Simulation summary

When RbSnInBr4Cl2 in #5 is calculated with PET-MAD-S 1.6 (machine-learned potential) (remark: doubtful: the cell and its end members may not have kept one structure), the E_mix (ref. RbSnInCl6 and RbSnInBr6, both P312) is -2.218 meV/atom.
We ran PBEsol on RbSnInBr2Cl4 in #5 (remark: doubtful: the cell and its end members may not have kept one structure) and found that its E_mix (ref. RbSnInCl6 and RbSnInBr6, both P312) is -0.723 meV/atom.